Calculated properties

With HSEsol, we obtain for triclinic Mg16Cd7Sb2Te23 (P1) a calculated band gap in the presence of spin-orbit coupling of 1.41 eV, a crystal density of 4.47 g/cc and a decomposition energy (negative if stable) of 59 meV/atom.